DFT results

BeHgTe4Zn2 [I-42m] | GGA-PBE (remark: doubtful: it includes the strain energy of another functional's geometry) | energy relative to the Pmm2 ordering with 29% unlike pairs 0.426 meV/atom